| compound | case | method | remark | C_Q(⁷⁵As) [MHz] |
|---|---|---|---|---|
| ZB GaAs | gold on the gallium site, charge +1, spin 3/2, about C3v symmetry, nucleus: As with 3 Ga at 2.46 to 2.47 Å and 1 Au at 2.53 Å, 2.53 Å from the atom with the most spin | PBEsol on HSE06 geometries | the ground state is unsure; not a gapped ground state in this method; rough, as it's sensitive to the k-mesh | 63.8 |